crystal; symmetry; functional; enthalpy of formation [eV per atom]
Au3In2Ga4; P-3m1; DFT-PBEsol; -0.3